Computed values

RuAl (110)/SrTiO₃ (100) by r2SCAN+rVV10 => shortest interatomic distance across the interface 1.88 Å, interfacial dipole 0.687 eV
cubic NbN (100)/NaF (100), coincidence cell 2 by r2SCAN+rVV10 => shortest interatomic distance across the interface 2.34 Å, interfacial dipole 1.12 eV
ZnₓCd₁₋ₓSe (x = 0.25)/MgSe₁₋ₓTeₓ (x = 0.25) heterojunction grown on Zn₀.₂₅Cd₀.₇₅Se(001) by HSE06+SOC => barrier height for electrons going from the first layer to the second layer 1.15 eV, barrier height for holes going from the first layer to the second layer 0.233 eV, computed band gap Eg of the first layer 1.54 eV, computed band gap Eg of the second layer 2.92 eV
trigonal AlB₁₆Cr₄Mn₃ (P3m1, no. 156) by revTPSS => atomic volume 7.8 Å³/atom